Compound, System, Functional, Vacuum work function [eV]
Ca3Mg2Zn2, "(100) film, about 11 Å thick (on the ordered crystal's own axes), with Cd for the outermost Mg", HSE06 hybrid DFT, 3.23